Simulation summary

compound	symmetry	system	method	remark	result
trigonal diyttrium dioxide sulfide	-	Zr on the Y site (Zr_Y)	HSE06	-	(+/0) thermodynamic transition level above the valence band edge 3.72 eV; donor ionization energy (+/0) 0.42 eV; acceptor ionization energy (0/−) 3.94 eV; (0/−) thermodynamic transition level below the conduction band edge 0.20 eV
AgZn2GaSe4	I-42m	Sr on Ag's site	HSE06	-	(+/0) thermodynamic transition level above the valence band edge 1.82 eV; donor ionization energy (+/0) 0.02 eV
MgZnSe2	P3m1	interstitial H	HSE06	-	(+/−) thermodynamic transition level above the valence band edge 1.73 eV; (+/−) thermodynamic transition level below the conduction band edge 1.04 eV
trigonal AgMgGaF6	P-31c	H in an interstitial position (H_i)	HSE06	-	(+/−) thermodynamic transition level above the valence band edge 3.35 eV; (+/−) thermodynamic transition level below the conduction band edge 1.21 eV
Ca2VO4Cl	Pbcm	Cl vacancy	r2SCAN with HSE06 band edges	further charges may be stable	(+/0) thermodynamic transition level above the valence band edge 3.45 eV; donor ionization energy (+/0) 1.48 eV
1T-stannic selenide	-	Al on the Sn site (Al_Sn)	HSE06	-	(+/−) thermodynamic transition level above the valence band edge 0.49 eV; (+/−) thermodynamic transition level below the conduction band edge 0.81 eV
triclinic La4Zr3O12	P1	La vacancy (V_La), site 1a at 0.1 0.27 0.57	r2SCAN with HSE06 band edges	further charges may be stable	(−/3−) thermodynamic transition level above the valence band edge 1.86 eV; (−/3−) thermodynamic transition level below the conduction band edge 3.61 eV
baddeleyite (zirconium(IV) oxide)	-	C on the O site complexed with Mg on the Zr site (C_O–Mg_Zr)	HSE06	-	(4+/2+) thermodynamic transition level above the valence band edge 2.59 eV; (4+/2+) thermodynamic transition level below the conduction band edge 2.62 eV; (2+/0) thermodynamic transition level above the valence band edge 3.57 eV; (2+/0) thermodynamic transition level below the conduction band edge 1.64 eV; (0/2−) thermodynamic transition level above the valence band edge 3.63 eV; (0/2−) thermodynamic transition level below the conduction band edge 1.57 eV
orthorhombic potassium beryllium phosphate (KBePO4)	Pna21	F on the O site (F_O), site 4a at 0.01 0.59 0.01	r2SCAN with HSE06 band edges	-	(+/−) thermodynamic transition level above the valence band edge 4.36 eV; (+/−) thermodynamic transition level below the conduction band edge 2.85 eV
ScAsS3	Pnma	interstitial As	r2SCAN+rVV10 with HSE06 band edges	further charges may be stable	(3+/+) thermodynamic transition level above the valence band edge 1.20 eV; (3+/+) thermodynamic transition level below the conduction band edge 0.40 eV
orthorhombic Bi2W2O9	Pbcn	N on the O site (N_O), site 8d at 0.09 0.47 0.99	r2SCAN with HSE06 band edges	-	(3+/2+) thermodynamic transition level above the valence band edge 0.82 eV; (3+/2+) thermodynamic transition level below the conduction band edge 2.75 eV
Ca2MgAs2	Cmc21	La on Ca's site, site 4a at 0 0.2 0.34	r2SCAN+rVV10 with HSE06 band edges	-	(+/0) thermodynamic transition level above the valence band edge 1.87 eV; donor ionization energy (+/0) 0.02 eV
α-neodymium metaborate	-	N on the O site (N_O), site 8f at 0.11 0.11 0.71	HSE06	4f levels left out	acceptor ionization energy (0/−) 2.58 eV; (0/−) thermodynamic transition level below the conduction band edge 4.81 eV
hexagonal Ca6GaN5	P63/mcm	Si on the Ga site (Si_Ga)	HSE06	-	(+/0) thermodynamic transition level above the valence band edge 1.60 eV; donor ionization energy (+/0) 0.03 eV
monoclinic LaGaTe2	P21/m	H in an interstitial position (H_i)	r2SCAN+rVV10 with HSE06 band edges	further charges may be stable	(+/−) thermodynamic transition level above the valence band edge 1.05 eV; (+/−) thermodynamic transition level below the conduction band edge 0.47 eV
α-tin(II) oxide	-	Ga on the Sn site complexed with the O vacancy (Ga_Sn–V_O)	HSE06	-	(+/−) thermodynamic transition level above the valence band edge 0.54 eV; (+/−) thermodynamic transition level below the conduction band edge 0.07 eV